crystal & space group & system & method & theoretical energy band gap [eV] \\
\hline
SnGeO4 & Pmmm & +1.5% uniaxial strain along [100] & DD-r2SCANH & 3.75 \\